DFT results

HSE06 run on wurtzite GaN, defect pair of Si on the Ga site and Ca on the Ga site (SiGa–CaGa) finished: transition level ε(+1/0) measured from the VBM = 0.21 eV, transition level ε(+1/0) measured down from the CBM = 2.99 eV
DD-RSH-CAM run on La3AgO6 (space group P2/m, No. 10), vacancy on the O sublattice (VO), 2l site at (0.5, 0.25, 0.5) (remark: further charges may be stable) finished: transition level ε(+2/+1) measured from the VBM = 2.18 eV, transition level ε(+2/+1) measured down from the CBM = 1.25 eV